crystal & space group & functional & hole mass (harmonic mean over directions) [m_e] \\
\hline
CsNaP2Zn2 & P-3m1, no. 164 & DFT (r2SCAN) & 0.233 \\